Simulation summary

With SevenNet-l3i5 (machine-learned potential), we obtain for cubic perovskite CaHfO3 (Pm-3m) an average volume per atom of 14 Å3/atom.
With r2SCAN, we obtain for CsMnSb (P4/nmm) a compression modulus of 20 GPa.
Calculations on OsGa3 (P42/mnm) with GLLB-SC yield a mh* (harmonic average over directions) of 0.369 m_0.
Calculations on SrCaHf₂O₆ (P4/mmm, tetragonal) with PW91 yield a me* of 0.47 m_0.
Calculations on ordered K₁.₅Li₀.₅O (Pn3̄m, cubic) (at 4 GPa) with PBEsol yield a calculated Eg of 1.9 eV.
With revPBE, we obtain for HfTaC₂ (R3̄m, rhombohedral) an average volume per atom of 12 Å3/atom.
With PBEsol, we obtain for BaCaTi2O6 (Amm2) a ΔEf of -3.2 eV atom⁻¹.
Calculations on Pb7S2Se5 (R-3m) with MACE-MPA-0 (machine-learned potential) yield an average volume per atom of 29 Å3/atom.
With PET-OMAD-S (machine-learned potential), we obtain for alpha-Ga₂O₃ (R3̄c, rhombohedral) (+1% biaxial strain in the (0001) plane) an E_strained − E_unstrained of 2.602 meV/atom and a half-trace of the in-plane stress tensor (compression negative) of 4.259 GPa.
Calculations on FeCr₂S₂Se₂ (C2/m, monoclinic) (-1.6% biaxial strain in the (001) plane) with PBE yield an average volume per atom of 17 Å3/atom.
With PBEsol, we obtain for In₂B₃N₅ (Imm2, orthorhombic) an average volume per atom of 9 Å3/atom.
With RPBE, we obtain for rock-salt RbI (at 1 GPa) a calculated Eg of 4.1 eV. As measured, RbI (rocksalt, Fm-3m) at ambient pressure has a band gap of 6.1 eV.
With PBE, we obtain for TiPtSi (F4̄3m, cubic) (-0.8% biaxial strain in the (001) plane) an E_strained − E_unstrained of 1.393 meV/atom and a half-trace of the in-plane stress tensor (compression negative) of -1.618 GPa.
Calculations on ordered HfS₀.₅Se₁.₅ (P3m1, trigonal) with rev-vdW-DF2 yield a single-crystal elastic constant C13 of 10.57 GPa, a single-crystal elastic constant C33 of 41.97 GPa and a single-crystal elastic constant C44 of 12.31 GPa.
With LDA, we obtain for ZrTi3O8 (Cmmm) (+4.5% shear strain between [100] and [010]) (remark: without LO-TO splitting) a highest phonon wavenumber at q = 0 (without LO–TO splitting) of 808 cm⁻¹.
Calculations on gray antimony (Sb) (+1% biaxial strain in the (0001) plane) with LDA (remark: doubtful) yield a density of states within about 0.2 eV of the Fermi energy of 0.060 states/eV per atom.